Simulation summary

formula & symmetry & theory & remark & result \\
\hline
NaAgZnSiTe4 & I-4 & DFT-LDA & doubtful: it includes the strain energy of another functional's geometry & formation energy from the elements -0.25 eV atom⁻¹ \\
Hf2V3Rh & R-3m & LAK & doubtful: it includes the strain energy of another functional's geometry & formation energy from the elements -0.36 eV atom⁻¹ \\
In3AsS3 & Cm & MACE-MPA-0+D3(BJ) (machine-learned potential) & without LO-TO splitting & highest optical phonon frequency at Γ 332 1/cm \\
In2TlAl2Sb5 & Imm2 & GGA-PBEsol & - & min. optical phonon freq. at Γ (imag. as negative) 23.99 1/cm \\